DFT results

[transition-state theory on r²SCAN+rVV10] amorphous SiO2 surface with an OH density of 4.1 nm⁻², reaction C4H10O3P* + H2 → BuPO3H2 + H* at a full inhibitor layer of butylphosphonic acid (bound by BuPO3H2 + OH* → PC4H10O3* + H2O; 3.4 per nm²), 1.45 nm² supercell, gas pressure 10 Pa (remark: this method missed its lab check on layers' densities and losses; one patch of a glass that a learned potential made; the loss may only thin the layer; the slab has a lower form): log10 of the net rate per site in s⁻¹ at 150 °C, ignoring competing reactions = -14.9, log10 of the net rate per site in s⁻¹ at 250 °C, ignoring competing reactions = -11.8, log10 of the net rate per site in s⁻¹ at 350 °C, ignoring competing reactions = -9.7, log10 of the net rate per site in s⁻¹ at 450 °C, ignoring competing reactions = -8.3